Calculated properties

orthorhombic ZrBr₂Cl (space group Amm2), neutral vacant chlorine site (Va_Cl), 32-atom cell, chemical potentials of the pure elements; HSE06+D3(BJ) (remark: doubtful: it includes the strain energy of another functional's geometry); formation energy 4.66 eV